First-principles data

indium aluminum arsenide (In₃AlAs₄) (P4̄3m), Ru on the In site, ordered phase of the alloy by HSE06 (remark: a lower state may be missing) => ZPL (h⁺ capture at q = 0) 0.59 eV, Franck–Condon shift for hole capture at charge 0 0.23 eV, average phonon energy ⟨ħω⟩ for hole trapping at a defect of charge 0 23 meV, lower bound to the Huang-Rhys S factor for hole capture at a centre in charge state 0 10.0, classical barrier ΔE_b for non-radiative hole capture in the 0 charge state 0.14 eV, luminescence peak if a centre of charge 0 captures a hole radiatively 0.36 eV
wurtzite AlN (P6₃mc), Ta on the Al site by DD-RSH-CAM => ZPL (h⁺ capture at q = +1) 3.89 eV, Franck–Condon shift for hole capture at charge +1 0.86 eV, average phonon energy ⟨ħω⟩ for hole trapping at a defect of charge +1 87 meV, lower bound to the Huang-Rhys S factor for hole capture at a centre in charge state +1 9.8, classical barrier ΔE_b for non-radiative hole capture in the +1 charge state 2.68 eV, luminescence peak if a centre of charge +1 captures a hole radiatively 3.03 eV
sphalerite ZnSe, C interstitial by DD-RSH-CAM (remark: a lower state may be missing; this method missed its lab check on levels) => E_ZPL (electron capture, initial charge +1) 1.82 eV, lattice relaxation energy for electron capture by the +1 charge state 0.61 eV, average phonon energy for electron capture in charge state +1 49 meV, classical barrier for nonradiative electron capture in the +1 charge state 0.59 eV, E_em (radiative e⁻ capture, initial charge +1) 1.21 eV, FWHM at 300 K of the luminescence from electron capture by a centre of charge +1 0.47 eV
3R-MoS2 (R3m), C on Mo's site by DD-RSH-CAM => ZPL (h⁺ capture at q = -2) 0.96 eV, Franck–Condon shift for hole capture at charge -2 0.07 eV, luminescence peak if a centre of charge -2 captures a hole radiatively 0.90 eV, FWHM at 300 K of the luminescence from hole capture by a centre of charge -2 0.14 eV
rutile GeO₂ (P4₂/mnm), P on the O site by HSE06 (remark: not checked against measurements) => ZPL (h⁺ capture at q = -1) 3.43 eV, Franck–Condon shift for hole capture at charge -1 1.06 eV, average phonon energy ⟨ħω⟩ for hole trapping at a defect of charge -1 66 meV, lower bound to the Huang-Rhys S factor for hole capture at a centre in charge state -1 16.2, classical barrier ΔE_b for non-radiative hole capture in the -1 charge state 1.33 eV, luminescence peak if a centre of charge -1 captures a hole radiatively 2.37 eV
4H-SiC (P63mc), interstitial Mo by DD-RSH-CAM (remark: a lower state may be missing; this method missed its lab check on levels) => ZPL (h⁺ capture at q = 0) 2.03 eV, Franck–Condon shift for hole capture at charge 0 0.40 eV, average phonon energy ⟨ħω⟩ for hole trapping at a defect of charge 0 82 meV, lower bound to the Huang-Rhys S factor for hole capture at a centre in charge state 0 4.8, classical barrier ΔE_b for non-radiative hole capture in the 0 charge state 1.66 eV, luminescence peak if a centre of charge 0 captures a hole radiatively 1.63 eV
2H-WSe₂, Cr on the W site by DD-RSH-CAM (remark: this method missed its lab check on levels) => ZPL (h⁺ capture at q = -1) 0.87 eV, Franck–Condon shift for hole capture at charge -1 0.09 eV, average phonon energy ⟨ħω⟩ for hole trapping at a defect of charge -1 19 meV, lower bound to the Huang-Rhys S factor for hole capture at a centre in charge state -1 4.9, classical barrier ΔE_b for non-radiative hole capture in the -1 charge state 1.71 eV, luminescence peak if a centre of charge -1 captures a hole radiatively 0.78 eV
indium aluminum nitride (InAl₇N₈) (Cm), Ti interstitial, ordered phase of the alloy by HSE06 (remark: a lower state may be missing; this method missed its lab check on levels) => E_ZPL (electron capture, initial charge +3) 2.35 eV, lattice relaxation energy for electron capture by the +3 charge state 0.81 eV, average phonon energy for electron capture in charge state +3 87 meV, lower limit of the Huang-Rhys parameter for electron capture at q = +3 9.4, classical barrier for nonradiative electron capture in the +3 charge state 0.73 eV, E_em (radiative e⁻ capture, initial charge +3) 1.54 eV
MgO (Fm-3m), Y on Mg's site by r2SCAN with HSE06 band edges + a polaron self-interaction correction (remark: this method missed its lab check on levels) => ZPL (h⁺ capture at q = 0) 6.03 eV, Franck–Condon shift for hole capture at charge 0 1.18 eV, average phonon energy ⟨ħω⟩ for hole trapping at a defect of charge 0 81 meV, lower bound to the Huang-Rhys S factor for hole capture at a centre in charge state 0 14.5, classical barrier ΔE_b for non-radiative hole capture in the 0 charge state 4.98 eV, FWHM at 300 K of the luminescence from hole capture by a centre of charge 0 0.76 eV
orthorhombic GeSe, O interstitial by r2SCAN+rVV10 with HSE06 band edges (remark: a lower state may be missing) => ZPL (h⁺ capture at q = -2) 0.69 eV
normal spinel MgAl₂O₄, As on the Al site by r2SCAN with HSE06 band edges => ZPL (h⁺ capture at q = +1) 3.81 eV, Franck–Condon shift for hole capture at charge +1 1.88 eV, average phonon energy ⟨ħω⟩ for hole trapping at a defect of charge +1 69 meV, lower bound to the Huang-Rhys S factor for hole capture at a centre in charge state +1 27.4, classical barrier ΔE_b for non-radiative hole capture in the +1 charge state 0.50 eV, FWHM at 300 K of the luminescence from hole capture by a centre of charge +1 0.91 eV
ferroelectric orthorhombic ZrO₂, Bi on the Zr site by r2SCAN with HSE06 band edges (remark: this method missed its lab check on levels) => E_ZPL (electron capture, initial charge +1) 3.49 eV, lattice relaxation energy for electron capture by the +1 charge state 1.01 eV, average phonon energy for electron capture in charge state +1 76 meV, lower limit of the Huang-Rhys parameter for electron capture at q = +1 13.3, classical barrier for nonradiative electron capture in the +1 charge state 1.54 eV, FWHM at 300 K of the luminescence from electron capture by a centre of charge +1 0.69 eV
zinc-blende CdS (F-43m), Zr on Cd's site by r2SCAN with HSE06 band edges + a polaron self-interaction correction => ZPL (h⁺ capture at q = +1) 1.76 eV, Franck–Condon shift for hole capture at charge +1 0.33 eV, average phonon energy ⟨ħω⟩ for hole trapping at a defect of charge +1 35 meV, lower bound to the Huang-Rhys S factor for hole capture at a centre in charge state +1 9.4, classical barrier ΔE_b for non-radiative hole capture in the +1 charge state 1.53 eV, FWHM at 300 K of the luminescence from hole capture by a centre of charge +1 0.33 eV
Cu2O (Pn-3m), Mn on Cu's site by r2SCAN with HSE06 band edges (remark: this method missed its lab check on levels) => ZPL (h⁺ capture at q = 0) 1.41 eV, Franck–Condon shift for hole capture at charge 0 0.09 eV, FWHM at 300 K of the luminescence from hole capture by a centre of charge 0 0.16 eV
zinc indium gallium oxide (ZnInGaO₄) (R3m), Fe on the Ga site by DD-RSH-CAM (remark: this method missed its lab check on levels) => E_ZPL (electron capture, initial charge +1) 3.23 eV, lattice relaxation energy for electron capture by the +1 charge state 1.68 eV, average phonon energy for electron capture in charge state +1 41 meV, lower limit of the Huang-Rhys parameter for electron capture at q = +1 41.2, classical barrier for nonradiative electron capture in the +1 charge state 0.36 eV, E_em (radiative e⁻ capture, initial charge +1) 1.55 eV
tungstenite (WS₂) (P6₃/mmc), Si on the S site by HSE06 (remark: may be too deep) => ZPL (h⁺ capture at q = -2) 1.25 eV, Franck–Condon shift for hole capture at charge -2 0.15 eV, average phonon energy ⟨ħω⟩ for hole trapping at a defect of charge -2 40 meV, lower bound to the Huang-Rhys S factor for hole capture at a centre in charge state -2 3.9, classical barrier ΔE_b for non-radiative hole capture in the -2 charge state 1.98 eV, luminescence peak if a centre of charge -2 captures a hole radiatively 1.10 eV
quartz (SiO₂) (P3₂21), Zn interstitial by HSE06 (remark: a lower state may be missing; a charge may not be stable; this method missed its lab check on levels) => ZPL (h⁺ capture at q = +1) 4.68 eV, Franck–Condon shift for hole capture at charge +1 2.06 eV, average phonon energy ⟨ħω⟩ for hole trapping at a defect of charge +1 58 meV, classical barrier ΔE_b for non-radiative hole capture in the +1 charge state 0.83 eV, luminescence peak if a centre of charge +1 captures a hole radiatively 2.62 eV, FWHM at 300 K of the luminescence from hole capture by a centre of charge +1 0.91 eV
rutile SnO₂ (P4₂/mnm), Ru interstitial by DD-RSH-CAM (remark: a lower state may be missing; this method missed its lab check on levels) => E_ZPL (electron capture, initial charge +4) 2.53 eV, lattice relaxation energy for electron capture by the +4 charge state 0.86 eV, average phonon energy for electron capture in charge state +4 70 meV, lower limit of the Huang-Rhys parameter for electron capture at q = +4 12.4, classical barrier for nonradiative electron capture in the +4 charge state 0.81 eV, E_em (radiative e⁻ capture, initial charge +4) 1.67 eV
beta-Si₃N₄ (P6₃/m), Na on the Si site by DD-RSH-CAM => E_ZPL (electron capture, initial charge -2) 3.96 eV, lattice relaxation energy for electron capture by the -2 charge state 1.51 eV, E_em (radiative e⁻ capture, initial charge -2) 2.45 eV, FWHM at 300 K of the luminescence from electron capture by a centre of charge -2 0.85 eV
alpha-Ga2O3 (R-3c), interstitial Co by r2SCAN with HSE06 band edges (remark: a lower state may be missing) => ZPL (h⁺ capture at q = +1) 3.36 eV, Franck–Condon shift for hole capture at charge +1 0.95 eV, average phonon energy ⟨ħω⟩ for hole trapping at a defect of charge +1 64 meV, lower bound to the Huang-Rhys S factor for hole capture at a centre in charge state +1 14.8, classical barrier ΔE_b for non-radiative hole capture in the +1 charge state 1.52 eV, FWHM at 300 K of the luminescence from hole capture by a centre of charge +1 0.63 eV
cubic BAs (F-43m), Sb on B's site by HSE06 => ZPL (h⁺ capture at q = +1) 0.99 eV, Franck–Condon shift for hole capture at charge +1 0.08 eV, average phonon energy ⟨ħω⟩ for hole trapping at a defect of charge +1 46 meV, lower bound to the Huang-Rhys S factor for hole capture at a centre in charge state +1 1.7, classical barrier ΔE_b for non-radiative hole capture in the +1 charge state 2.73 eV, luminescence peak if a centre of charge +1 captures a hole radiatively 0.91 eV
hafnium zirconium oxide (HfZrO₄) (Cmmm), B on the O site, 4j site coordinated to 2 Hf and 1 Zr atoms, average bond length 2.10 Å by r2SCAN with HSE06 band edges => ZPL (h⁺ capture at q = +3) 2.96 eV, Franck–Condon shift for hole capture at charge +3 1.50 eV, average phonon energy ⟨ħω⟩ for hole trapping at a defect of charge +3 74 meV, lower bound to the Huang-Rhys S factor for hole capture at a centre in charge state +3 20.1, classical barrier ΔE_b for non-radiative hole capture in the +3 charge state 0.36 eV, FWHM at 300 K of the luminescence from hole capture by a centre of charge +3 0.83 eV
zinc-blende BP, W interstitial by HSE06 (remark: a lower state may be missing; this method missed its lab check on levels) => E_ZPL (electron capture, initial charge +1) 1.21 eV
ferroelectric LiTaO3 (R3c), interstitial Al by DD-RSH-CAM (remark: a lower state may be missing; the guest may have taken a host atom's site; this method missed its lab check on levels) => ZPL (h⁺ capture at q = +2) 5.82 eV, Franck–Condon shift for hole capture at charge +2 0.69 eV, average phonon energy ⟨ħω⟩ for hole trapping at a defect of charge +2 95 meV, lower bound to the Huang-Rhys S factor for hole capture at a centre in charge state +2 7.3, classical barrier ΔE_b for non-radiative hole capture in the +2 charge state 9.61 eV, luminescence peak if a centre of charge +2 captures a hole radiatively 5.14 eV
rutile MgF₂ (P4₂/mnm), B on the Mg site by r2SCAN with HSE06 band edges (remark: this method missed its lab check on levels) => ZPL (h⁺ capture at q = 0) 7.29 eV, Franck–Condon shift for hole capture at charge 0 3.37 eV, average phonon energy ⟨ħω⟩ for hole trapping at a defect of charge 0 59 meV, lower bound to the Huang-Rhys S factor for hole capture at a centre in charge state 0 56.9, classical barrier ΔE_b for non-radiative hole capture in the 0 charge state 1.14 eV, FWHM at 300 K of the luminescence from hole capture by a centre of charge 0 1.16 eV
wurtzite CdSe (P6₃mc), Cu on the Cd site by r2SCAN+rVV10 with HSE06 band edges + a polaron self-interaction correction (remark: this method missed its lab check on levels) => E_ZPL (electron capture, initial charge 0) 0.55 eV, lattice relaxation energy for electron capture by the 0 charge state 0.16 eV, FWHM at 300 K of the luminescence from electron capture by a centre of charge 0 0.21 eV
Al₇BN₈ (Cm), Sb on the Al site, atomically ordered alloy, substitution at the 4b Wyckoff site, 4 neighbouring N atoms, average site–N distance 1.90 Å by HSE06 (remark: a charge may not be stable) => ZPL (h⁺ capture at q = +1) 2.76 eV, Franck–Condon shift for hole capture at charge +1 1.35 eV, average phonon energy ⟨ħω⟩ for hole trapping at a defect of charge +1 70 meV, lower bound to the Huang-Rhys S factor for hole capture at a centre in charge state +1 19.3, classical barrier ΔE_b for non-radiative hole capture in the +1 charge state 0.37 eV, luminescence peak if a centre of charge +1 captures a hole radiatively 1.41 eV
B-Ta₂O₅, Ti interstitial by DD-RSH-CAM (remark: a lower state may be missing; this method missed its lab check on levels) => ZPL (h⁺ capture at q = +3) 3.83 eV, Franck–Condon shift for hole capture at charge +3 1.25 eV, average phonon energy ⟨ħω⟩ for hole trapping at a defect of charge +3 77 meV, lower bound to the Huang-Rhys S factor for hole capture at a centre in charge state +3 16.2, classical barrier ΔE_b for non-radiative hole capture in the +3 charge state 1.34 eV, luminescence peak if a centre of charge +3 captures a hole radiatively 2.58 eV
cubic BN, H on the N site by HSE06 => ZPL (h⁺ capture at q = +1) 3.13 eV, Franck–Condon shift for hole capture at charge +1 0.96 eV, average phonon energy ⟨ħω⟩ for hole trapping at a defect of charge +1 169 meV, lower bound to the Huang-Rhys S factor for hole capture at a centre in charge state +1 5.7, classical barrier ΔE_b for non-radiative hole capture in the +1 charge state 1.21 eV, luminescence peak if a centre of charge +1 captures a hole radiatively 2.16 eV
α-GeTe (R3m), Ta on Ge's site by DD-RSH-CAM (remark: this method missed its lab check on levels) => E_ZPL (electron capture, initial charge +1) 0.36 eV, lattice relaxation energy for electron capture by the +1 charge state 0.07 eV, E_em (radiative e⁻ capture, initial charge +1) 0.29 eV, FWHM at 300 K of the luminescence from electron capture by a centre of charge +1 0.14 eV
tetragonal HfO₂, Ti interstitial by DD-RSH-CAM (remark: a lower state may be missing; this method missed its lab check on levels) => ZPL (h⁺ capture at q = +3) 3.93 eV, Franck–Condon shift for hole capture at charge +3 1.43 eV, average phonon energy ⟨ħω⟩ for hole trapping at a defect of charge +3 66 meV, classical barrier ΔE_b for non-radiative hole capture in the +3 charge state 1.10 eV, luminescence peak if a centre of charge +3 captures a hole radiatively 2.51 eV, FWHM at 300 K of the luminescence from hole capture by a centre of charge +3 0.78 eV
zinc-blende GaP (F-43m), vanadium (V, which isn't a vacancy) on Ga's site by HSE06 (remark: this method missed its lab check on levels) => ZPL (h⁺ capture at q = -1) 1.61 eV, Franck–Condon shift for hole capture at charge -1 0.21 eV, average phonon energy ⟨ħω⟩ for hole trapping at a defect of charge -1 29 meV, lower bound to the Huang-Rhys S factor for hole capture at a centre in charge state -1 7.1, classical barrier ΔE_b for non-radiative hole capture in the -1 charge state 2.36 eV, luminescence peak if a centre of charge -1 captures a hole radiatively 1.40 eV